Simulation summary

With r²SCAN+rVV10, we obtain for a surface Al atom (bonded to 6 Ru and 2 Al, and to F of the adsorbate; level with the adsorbate-free surface's top heavy atom; one of 2 alike) beside reacted CF3 (split into CF (on Ru) and 2 × F (on Al and Ru)) on bare RuAl(110) surface (areal coverage of 1.00 per square nanometer) (remark: other products may be lower) a shortest Al–Ru bond of 2.50 Å, a maximum bond distance r<sub>max</sub>(Al–Ru) of 2.81 Å, a min. Al-Al bond distance of 2.87 Å, a longest Al–Al bond of 2.94 Å and a r(Al_surf–F_ads) of 1.77 Å.